Calculated properties

thermal ALD of PtSi on Si-terminated PtSi(011) (axes b < a < c) from Pt(CH3)2(cod), then Si2H6, doses: 10 Pa for 2 s then 100 Pa for 10 s, with 5 s purges, cod: 1,5-cyclooctadiene; a mean-field microkinetic model on rev-vdW-DF2 (worse than guessing on published processes) (remark: this model missed its lab check; growth from the precursor alone may be false; the model has no sink for the precursor's carbon, so any that stays limits growth; saturation is unsure, as dense layers rebuild the surface; no growth of PtSi, with solid SiC favoured; that may be false, as this functional puts deposition too far uphill; not yet steady); net Pt loading per cycle at T = 100 °C: 0.0053 atoms/nm²; net Si loading per cycle at T = 100 °C: 0.0053 atoms/nm²